Calculated properties

Formula & Symmetry & Case & Functional & Remark & top zone-centre optical mode [cm^-1] \\
\hline
NiAg7 & Cmmm & - & PET-OMat-S (machine-learned potential) & without LO-TO splitting & 185 \\
rhombohedral magnesium zinc oxide MgZnO$_{2}$ & R3m & (0001)-plane biaxial strain: +1.5% & DFT-PBE & without LO-TO splitting & 519 \\
monoclinic lanthanum yttrium lutetium oxide La$_{2}$YLuO$_{6}$ & Pm & - & MACE-MPA-0 (machine-learned potential) & without LO-TO splitting & 524 \\
monoclinic niobium vanadium oxide NbVO$_{5}$ & Cm & (001)-plane biaxial strain: +1.6%, cell clamped out of plane & DFT-PBEsol & without LO-TO splitting & 951 \\
TaMoB4 & P-6m2 & - & PET-OMat-S (machine-learned potential) & without LO-TO splitting & 896 \\
rhombohedral cadmium chloride CdCl$_{2}$ & R-3m & -0.75% uniaxial deformation along [1-100] & DFT (LDA) & without LO-TO splitting & 239 \\
tetragonal Co-Pt-Cu compound Co$_{3}$Pt$_{2}$Cu$_{2}$ & I4/mmm & - & PET-OMat-S (machine-learned potential) & without LO-TO splitting & 234 \\
HfZrO4 & P-4m2 & - & DFT (LDA) & without LO-TO splitting & 672 \\